Calculated properties

| crystal | symmetry | system | theory | remark | electron effective mass [m_e] |
|---|---|---|---|---|---|
| ordered Mg0.4Zn0.6O | R-3m | - | DFT (LDA) | - | 0.29 |
| ordered YGa0.5Al0.5O3 | P-6m2 | - | DFT-PBEsol | - | 0.44 |
| antifluorite Na2Se | Fm-3m | +1% biaxial strain in the (110) plane | DFT (LDA) | - | 0.22 |
| ZrSiC2 | P63mc | +1.5% biaxial strain in the (0001) plane | GLLB-SC | - | 0.59 |
| ordered Zn0.75Hg0.25Te | P63mc | - | DFT-PBE | - | 0.06 |
| Ca2PF | P-3m1 | - | DFT-PBE | - | 0.26 |
| RbSr2AsBr2 | P-6m2 | - | DFT-PBEsol | - | 0.21 |
| ordered Ta0.5Nb0.5SbO5 | Pm | +1.5% biaxial strain in the (100) plane | GLLB-SC | - | 0.56 |
| ordered W0.5Mo0.5Se2 | P-6m2 | - | PBE+D3(BJ) | - | 0.49 |
| Sr2ScNbO6 | I4/m | +1.5% uniaxial strain along [100] | WC | doubtful: the result may have an error that comes from the set-up or the analysis | 0.76 |
| PbAs2Nb2O9 | I4/mmm | - | PBE+D3(BJ) | - | 0.46 |
| ordered Sc0.5In0.5N | C2/m | +1.6% biaxial strain in the (001) plane | WC | - | 0.15 |